Simulation summary

[PBEsol] rutile TiO2 with 1 Sc for Ti and 1 F for O in 8 formula units, lowest arrangement found, stress-free, space group Imm2, the ideal rutile cell's axes a ≤ b, single domain at 0 K and fixed strain (remark: the same calculation in r2SCAN+rVV10 missed its lab check; undoped rutile TiO2 comes out much too soft): dielectric constant along b between fields of ±1 MV/cm = 115, polarisation response to a 1 MV/cm field along b, in the less polarisable sense = 10.05 μC/cm2, energy-storage density W at E = 1 MV/cm (E ∥ b, stiffer polarity) = 4.89 J/cm³, P(1 MV/cm) − P(0) along the softer sense of b = 10.06 μC/cm2, stored energy density U under an electric field of 1 MV/cm in the more polarizable sense along b = 4.97 J/cm³
[PBEsol] anatase-type TiO2–HfO2 superlattice with (001) stacking, 3 and 1 cation planes in turn, stress-free, space group C2, the ideal anatase cell's axes a ≤ b, single domain at 0 K and fixed strain (remark: the same calculation in r2SCAN+rVV10 missed its lab check; functionals disagree on whether it's polar; the cell is polar, so this may be a frozen ferroelectric's response): effective dielectric permittivity across the layers for a field swing of ±1 MV/cm = 23.7, induced dipole moment per unit volume perpendicular to the layers at 1 MV/cm = 2.01 μC/cm2, dielectric energy density under a field of 1 MV/cm applied normal to the layers = 1.01 J/cm³